First-principles data

crystal, symmetry, system, functional, remark, result
LaCO(010) surface, #12, 4.0 Å film, LDA, doubtful: it includes the strain energy of another functional's geometry, surface energy 0.93 J/m2
Ca2Mg3La, #123, -, r2SCAN, -, density of states within about 0.2 eV of the Fermi level 0.941 states/eV per atom
Hf3Ge2, #127, -, r2SCAN+SOC, -, density of states within about 0.4 eV of the Fermi level 0.606 states/eV per atom
Ti3Ni4Si4, C2/m, "Hf substituting for Ti (6-fold site), 1 in 9", PBEsol, -, substitution energy -0.40 eV
W2Co3Ni3(10-10) surface, #155, 7.7 Å film, r2SCAN, doubtful, density of states within about 0.2 eV of the Fermi level 0.776 states/eV per atom; spin polarisation near the Fermi level -19.76 %; largest spin moment on one atom 1.757 μB
ScRh6Ga5, #12, "neutral vacant Rh site (next to 6 Ga, 6 Rh and 2 Sc), 36-atom cell", r2SCAN, -, mean outward shift of the defect site's first shell of neighbours -0.045 Å; largest shift of a host atom 0.150 Å
Sr2Sn2Bi(110) surface, #65, 13.1 Å film, r2SCAN, -, work function 3.15 eV
Ti11Sb5, #5, -, r2SCAN, -, lattice constant a 11.79 Å; lattice constant b 10.51 Å; lattice constant c 5.332 Å
KClF2, R-3m, "(11-20) surface, 13.0 Å film", r2SCAN+D3(BJ)-ATM, -, theoretical smallest direct gap 3.663 eV
Cu2ZnSiS4, #31, "substitutional Fe on the Zn site, 1 in 4", PBEsol, -, net spin moment of the cell 4 μB; largest spin moment on one atom 2.976 μB
wurtzite-stannite Cu2CdSiSe4, -, "substitutional Ta on the Cd site, 1 in 4", r2SCAN+D3(BJ)-ATM, doubtful: it includes the strain energy of another functional's geometry, substitution energy 2.90 eV
Sr2LaSbO6, P21/c, "neutral Sr vacancy, 40-atom cell, from the pure elements", r2SCAN+rVV10, -, defect formation energy 9.38 eV
CuAg3Al4O8, #166, -, PBEsol, -, elastic constant C33 514.8 GPa; elastic constant C44 25.12 GPa; highest zone-centre vibration of the computed cell 708.5 cm⁻¹; energy of mixing from CuAlO2 and AgAlO2 in the R-3m structure 10.60 meV/atom; Poisson's ratio (Hill average) 0.324
In4Al4P3As5, #8, "neutral vacant In site (site 4 of 4), 32-atom cell, from the pure elements", r2SCAN+D3(BJ), doubtful: it includes the strain energy of another functional's geometry, defect formation energy 4.25 eV
SnGe6Si, I-4, "Pb substituting for Ge (site 2 of 3), 1 in 24", PBEsol0+SOC, -, theoretical widest gap near the Fermi level 1.003 eV; theoretical gap between filled and empty levels 1.003 eV
TiSn3S4Se4, Pm, "Sb substituting for Sn (site 3 of 3), 1 in 6", rVV10, -, density of states within about 0.4 eV of the Fermi level 0.309 states/eV per atom
Hf4Zr2CN5, #12, -, PET-OMat-S (machine-learned potential), -, bulk modulus 244 GPa
La4Co3PdGe4N4, #121, -, r2SCAN, -, density 7.575 g/cm³; mean distance to the nearest neighbour 2.152 Å; lattice constant a 5.488 Å; lattice constant c 17.26 Å; mean distance from Pd to its 8 nearest neighbours 2.585 Å; mean distance from Co to its 8 nearest neighbours 2.529 Å
La2Pd4InAl, P-3m1, "(10-10) surface, 11.7 Å film", MS1, -, work function 3.25 eV
Ge3SSe5, #157, -, r2SCAN+D3(BJ), -, volume 22.3 Å³/atom
AgAl, P63/m, -, r2SCAN, "doubtful: the k-mesh, or the interpolation on it, may be too coarse", mean distance to the nearest neighbour 2.651 Å; shortest distance between two atoms 2.651 Å
Fe4Pd5, #139, "substitutional Co on the Fe site, 1 in 12", MACE-MPA-0 (machine-learned potential), doubtful: the result may have an error that comes from the set-up or the analysis, substitution energy 0.13 eV
Ti5NbAl6, #71, -, PET-OMat-S (machine-learned potential), without LO-TO splitting, top optical phonon 316 cm-1
CsRb4F5, #12, -, PBEsol, -, elastic Debye temperature 211.6 K